formula, space group, functional, remark, top optical phonon [cm-1]
Be2RbF5, P31m, DFT-r2SCAN, without LO-TO splitting, 1012
AlN3Cl2, C2/m, r²SCAN+rVV10, without LO-TO splitting, 2317
AlMg3N3, R3m, DFT-r2SCAN, without LO-TO splitting, 733
Y2SiO4Se, Pbcm, DFT-HSE06, without LO-TO splitting, 984
lithium sulfocyanate, Pmmn, r²SCAN+rVV10, without LO-TO splitting, 2107
lithium orthomolybdate, Pmn2_1, r²SCAN+rVV10, without LO-TO splitting, 921
titanium(IV) oxychloride, Imm2, r²SCAN+D4, without LO-TO splitting, 715
ThO(CO3), Amm2, DFT-HSE06, without LO-TO splitting, 1505